Calculated properties

rev-vdW-DF2 predicts that the band of the Ge-H stretch of GeH bonded to Ge and two Si (one mode per cell) at the reacting site after the step PH3(g) → PH2* + H* (at the two atoms of one dimer (bare Ge and bare Ge)) on clean (2 × 1) Si(001) surface (computational cell 2.4 nm² in area) (remark: not checked against measurements; the product may have lower forms) has an IIR per cell (E ⊥ surface) of 18 km/mol.
DFT (PBEsol) predicts that the band of the O-H stretch of weakly hydrogen-bonded OH bonded to Si (one mode per cell) at the reacting site after the step O-H* + HfCp(NMe2)3 → O-Hf(C5H5)(NMe2)2* + HNMe2 on α-cristobalite SiO₂(101) with a single-silanol density of 4.9 nm⁻² (computational cell 1.6 nm² in area) (remark: not checked against measurements; the product may have lower forms; rough, from few k-points) has an infrared intensity per cell, sum of the two in-plane polarizations of 460 km/mol.